Simulation summary

hexagonal MoRu₄Nb [P-6m2, no. 187] (at the lattice parameters of NbW₄Mo) was studied in LDA+SOC (remark: doubtful: the average over energy may be far from the value at the Fermi level itself, and can even change the other way), where its density of states within about 0.2 eV of the Fermi energy equals 0.602 states/eV per atom.
trigonal Ru₂BaO₆ [P-31m, no. 162] (at the lattice parameters of CaRu₂O₆) was studied in GGA-PBEsol, where its density of states within about 0.2 eV of the Fermi energy equals 0.531 states/eV per atom.
rhombohedral FeCr₃Mo₂ [R-3m, no. 166] (at p = 12 GPa) was studied in SCAN, where its density of states within about 0.2 eV of the Fermi energy equals 1.241 states/eV per atom.
hexagonal Al₂PtRhTi₂ [P-6m2, no. 187] was studied in OFR2, where its density of states within about 0.2 eV of the Fermi energy equals 0.604 states/eV per atom.
Within LAK, tetragonal Zn₄Ag₂Rh [I4/mmm, no. 139] is found to have a density of states within about 0.2 eV of the Fermi energy of 0.304 states/eV per atom.
Within HSE06, YMo2Al4 [I4/mmm] is found to have a density of states within about 0.2 eV of the Fermi energy of 0.345 states/eV per atom.
Within r²SCAN, Ti2RuAl [Immm] is found to have a density of states within about 0.2 eV of the Fermi energy of 0.835 states/eV per atom, a ⟨v_F⟩ of 2.975 10⁵ m/s, an unscreened plasma energy averaged over polarisation directions of 4.176 eV and a bulk resistivity × MFP, directional mean of 11.38 10⁻¹⁶ Ω m².
Within r²SCAN, tetragonal Sn₂YN₃ [I4/mmm, no. 139] is found to have a density of states within about 0.2 eV of the Fermi energy of 0.277 states/eV per atom.
rhombohedral Ni₃RuLu₂ [R-3m, no. 166] was studied in GGA-PBEsol, where its density of states within about 0.2 eV of the Fermi energy equals 0.936 states/eV per atom, its VRH shear modulus G equals 61.48 GPa, its Hill-averaged Young's modulus equals 163.3 GPa, its elastic stiffness coefficient c11 equals 244.9 GPa, its elastic stiffness coefficient c12 equals 117.5 GPa and its elastic stiffness coefficient c13 equals 110.9 GPa.
tetragonal CoFeCaP₂ [I-4m2, no. 119] (at the lattice parameters of BaFeCoP₂) was studied in GGA-PBEsol, where its density of states within about 0.2 eV of the Fermi energy equals 0.458 states/eV per atom.
Within r²SCAN, hexagonal TiZrN₂ [P-6m2, no. 187] is found to have a density of states within about 0.2 eV of the Fermi energy of 0.267 states/eV per atom and a ⟨v_F⟩ of 4.297 10⁵ m/s.
Within r²SCAN+SOC, orthorhombic HfSc₂Te₄ [Cmmm, no. 65] (-1% equibiaxial strain in (001)) is found to have a density of states within about 0.2 eV of the Fermi energy of 0.587 states/eV per atom.
1T-TiSe₂ (+3.6% [11-20] uniaxial strain) was studied in r²SCAN+D3(BJ), where its density of states within about 0.2 eV of the Fermi energy equals 0.221 states/eV per atom, its ⟨v_F⟩ equals 2.929 10⁵ m/s, its ΔE vs. the undeformed cell equals 9.169 meV per atom and its σ (uniaxial, tension positive) equals 3.656 GPa.
Within HSE06, tetragonal ZnCu₂Sc₃ [P4/mmm, no. 123] (+1% uniaxial deformation along [110], cell otherwise fixed) is found to have a density of states within about 0.2 eV of the Fermi energy of 0.511 states/eV per atom, a ΔE vs. the undeformed cell of 0.850 meV per atom and a σ (uniaxial, tension positive) of 1.484 GPa.
Within rev-vdW-DF2, rhombohedral Pd₃PtSr₂ [R-3m, no. 166] is found to have a density of states within about 0.2 eV of the Fermi energy of 0.545 states/eV per atom.
Within TM, tetragonal NbZrAs [I4/mmm, no. 139] (-0.8% equibiaxial strain in (001)) is found to have a density of states within about 0.2 eV of the Fermi energy of 0.530 states/eV per atom and an average in-plane normal stress (+ tensile, − compressive) of -2.364 GPa.